According to r2SCAN meta-GGA, an In atom (bonded to 5 O; 2.20 Å from the defect) at an O vacancy (charge +2; the missing O was bonded to 2 In and 2 Zn; nearest metals Zn at 2.0 Å, In at 2.2 Å, In at 2.5 Å, Zn at 2.6 Å and Ga at 3.1 Å) in a-InGaZnO4 (remark: not checked against measurements; a learned potential made the glass; includes a lasting rearrangement of the glass; without the cell's charged background, about 0.2 eV higher per unit of positive charge; with the core hole its sign may differ) has an initial-state In 1s binding-energy shift (relative to its element's mean in the defect-free film) of 0.41 eV and an initial-state In 1s binding-energy shift (relative to the same atom without the defect) of 0.44 eV.